{"compound": "beta-cristobalite silica", "space_group": "#122", "system": "+1% uniaxial strain parallel to [001]", "method": "Vashishta (force field)", "energy relative to the unstrained structure [meV atom⁻¹]": 0.211, "uniaxial normal stress (compression negative) [GPa]": 0.471}
{"compound": "cubic boron arsenide", "system": "under biaxial strain of +1.6% in the (111) plane", "method": "PET-OMat-S (machine-learned potential)", "energy relative to the unstrained structure [meV atom⁻¹]": 7.060, "mean in-plane stress σ_∥ (positive = tensile) [GPa]": 4.958}
{"compound": "rhombohedral aluminum carbide", "space_group": "#166", "system": "+1.5% uniaxial strain parallel to [0001]", "method": "PET-OMat-S (machine-learned potential)", "energy relative to the unstrained structure [meV atom⁻¹]": 2.631, "uniaxial normal stress (compression negative) [GPa]": 4.836}
{"compound": "L12 MgAg3", "system": "under biaxial strain of -2.4% in the (001) plane", "method": "DFT-r2SCAN", "remark": "doubtful", "energy relative to the unstrained structure [meV atom⁻¹]": 4.238}
{"compound": "rock-salt lead selenide", "system": "-2% uniaxial strain parallel to [001]", "method": "GFN1-xTB (tight binding)", "energy relative to the unstrained structure [meV atom⁻¹]": 9.919, "uniaxial normal stress (compression negative) [GPa]": -6.349}
{"compound": "Pb2SnS2Se", "space_group": "#139", "system": "+1.5% (001) biaxial strain, out-of-plane dimension fixed", "method": "DFT (LDA)", "energy relative to the unstrained structure [meV atom⁻¹]": 5.493, "mean in-plane stress σ_∥ (positive = tensile) [GPa]": 2.297}
{"compound": "rock-salt magnesium sulfide", "space_group": "#225", "system": "+2% uniaxial strain parallel to [001]", "method": "SevenNet-0 (machine-learned potential)", "energy relative to the unstrained structure [meV atom⁻¹]": 1.359, "uniaxial normal stress (compression negative) [GPa]": 1.179}
{"compound": "delafossite copper aluminum oxide", "space_group": "#166", "system": "under biaxial strain of +1% in the (0001) plane", "method": "PBEsol+D3", "energy relative to the unstrained structure [meV atom⁻¹]": 2.284, "mean in-plane stress σ_∥ (positive = tensile) [GPa]": 3.538}
{"compound": "TiSiC2", "space_group": "P-4m2", "system": "-1.6% biaxial strain in the (110) plane", "method": "PET-MAD-S 1.6 (machine-learned potential)", "energy relative to the unstrained structure [meV atom⁻¹]": 4.514, "mean in-plane stress σ_∥ (positive = tensile) [GPa]": -3.932}
{"compound": "ZnO (zinc oxide)", "space_group": "#216", "system": "+1.5% (001) biaxial strain, out-of-plane dimension fixed", "method": "DFT-PBE", "energy relative to the unstrained structure [meV atom⁻¹]": 3.814, "mean in-plane stress σ_∥ (positive = tensile) [GPa]": 3.380}
{"compound": "cubic boron phosphide", "system": "uniaxial [111] strain of -3%, laterally clamped", "method": "revPBE", "energy relative to the unstrained structure [meV atom⁻¹]": 14.13, "uniaxial normal stress (compression negative) [GPa]": -13.11}
{"compound": "cubic perovskite potassium tantalate", "system": "under biaxial strain of -1% in the (001) plane", "method": "LAK", "energy relative to the unstrained structure [meV atom⁻¹]": 4.735, "mean in-plane stress σ_∥ (positive = tensile) [GPa]": -5.317}
{"compound": "rock-salt NbC", "space_group": "Fm-3m", "system": "+2.4% uniaxial strain along [110], other dimensions held", "method": "PET-OMAD-S (machine-learned potential)", "energy relative to the unstrained structure [meV atom⁻¹]": 8.083, "uniaxial normal stress (compression negative) [GPa]": 9.796}
{"compound": "delafossite silver indium oxide", "space_group": "#166", "system": "under biaxial strain of +3% in the (0001) plane", "method": "CHGNet 0.3.0 (machine-learned potential)", "energy relative to the unstrained structure [meV atom⁻¹]": 11.86, "mean in-plane stress σ_∥ (positive = tensile) [GPa]": 3.596}
{"compound": "zinc-blende cadmium telluride", "system": "under biaxial strain of +1.5% in the (001) plane", "method": "PET-OMAD-S (machine-learned potential)", "energy relative to the unstrained structure [meV atom⁻¹]": 1.800, "mean in-plane stress σ_∥ (positive = tensile) [GPa]": 0.581}
{"compound": "BN", "space_group": "F-43m", "system": "+3.6% uniaxial strain along [001], other dimensions held", "method": "non-SCC DFTB (tight binding)", "energy relative to the unstrained structure [meV atom⁻¹]": 15.61, "uniaxial normal stress (compression negative) [GPa]": 21.35}
{"compound": "cubic rhenium trioxide", "system": "-3% (111) biaxial strain, out-of-plane dimension fixed", "method": "SevenNet-0 (machine-learned potential)", "energy relative to the unstrained structure [meV atom⁻¹]": 42.72, "mean in-plane stress σ_∥ (positive = tensile) [GPa]": -17.98}
{"compound": "alpha-tin", "system": "under biaxial strain of -1% in the (001) plane", "method": "GFN1-xTB (tight binding)", "energy relative to the unstrained structure [meV atom⁻¹]": 1.277, "mean in-plane stress σ_∥ (positive = tensile) [GPa]": -0.596}
{"compound": "Zn2STe", "space_group": "#156", "system": "under biaxial strain of +3% in the (0001) plane", "method": "DFT-PBE", "energy relative to the unstrained structure [meV atom⁻¹]": 13.05, "mean in-plane stress σ_∥ (positive = tensile) [GPa]": 2.914}
{"compound": "rutile tin dioxide", "system": "under biaxial strain of -0.75% in the (001) plane", "method": "rigid-ion Morse (force field)", "energy relative to the unstrained structure [meV atom⁻¹]": 1.712, "mean in-plane stress σ_∥ (positive = tensile) [GPa]": -3.112}
{"compound": "CsO (cesium peroxide)", "space_group": "#71", "system": "+2.4% (001) biaxial strain, out-of-plane dimension fixed", "method": "BLYP+D3", "energy relative to the unstrained structure [meV atom⁻¹]": 4.614, "mean in-plane stress σ_∥ (positive = tensile) [GPa]": 1.031}
{"compound": "NaMgAs", "space_group": "#129", "system": "under biaxial strain of -2% in the (001) plane", "method": "PET-OMat-S (machine-learned potential)", "energy relative to the unstrained structure [meV atom⁻¹]": 4.175, "mean in-plane stress σ_∥ (positive = tensile) [GPa]": -1.490}
{"compound": "α-magnesium antimonide", "system": "+1% uniaxial strain parallel to [11-20]", "method": "DFT-PBEsol", "energy relative to the unstrained structure [meV atom⁻¹]": 0.394, "uniaxial normal stress (compression negative) [GPa]": 0.490}
{"compound": "zinc-blende indium phosphide", "space_group": "#216", "system": "+1% uniaxial strain parallel to [111]", "method": "LAK", "energy relative to the unstrained structure [meV atom⁻¹]": 0.848, "uniaxial normal stress (compression negative) [GPa]": 1.129}
{"compound": "shandite Ni3Sn2S2", "system": "uniaxial [0001] strain of +2.4%, laterally clamped", "method": "MACE-MPA-0 (machine-learned potential)", "energy relative to the unstrained structure [meV atom⁻¹]": 3.910, "uniaxial normal stress (compression negative) [GPa]": 3.010}
{"compound": "fcc aluminum", "system": "uniaxial [110] strain of +1%, laterally clamped", "method": "PET-MAD-S 1.6 (machine-learned potential)", "energy relative to the unstrained structure [meV atom⁻¹]": 0.575, "uniaxial normal stress (compression negative) [GPa]": 1.193}
{"compound": "LiBC (lithium borocarbide)", "space_group": "#194", "system": "-0.5% uniaxial strain parallel to [1-100]", "method": "CHGNet 0.3.0 (machine-learned potential)", "energy relative to the unstrained structure [meV atom⁻¹]": 0.240, "uniaxial normal stress (compression negative) [GPa]": -1.923}
{"compound": "B2NAs", "space_group": "P-4m2", "system": "-1% biaxial strain in the (001) plane", "method": "r²SCAN+rVV10", "energy relative to the unstrained structure [meV atom⁻¹]": 2.862, "mean in-plane stress σ_∥ (positive = tensile) [GPa]": -4.759}
{"compound": "CaF2-type platinum dialuminide", "system": "under biaxial strain of +1.5% in the (110) plane", "method": "DFT-r2SCAN", "remark": "doubtful", "energy relative to the unstrained structure [meV atom⁻¹]": 4.370}
{"compound": "β-cobalt aluminide", "system": "under biaxial strain of -1% in the (001) plane", "method": "EAM (force field)", "energy relative to the unstrained structure [meV atom⁻¹]": 0.175, "mean in-plane stress σ_∥ (positive = tensile) [GPa]": -0.005}
{"compound": "hexagonal diamond Si", "space_group": "P63/mmc", "system": "+1% biaxial strain in the (0001) plane", "method": "spline MEAM (force field)", "energy relative to the unstrained structure [meV atom⁻¹]": 2.674, "mean in-plane stress σ_∥ (positive = tensile) [GPa]": 2.183}
{"compound": "MgZnSe2", "space_group": "#166", "system": "under biaxial strain of -1% in the (0001) plane", "method": "DFT-PBE", "energy relative to the unstrained structure [meV atom⁻¹]": 1.874, "mean in-plane stress σ_∥ (positive = tensile) [GPa]": -1.427}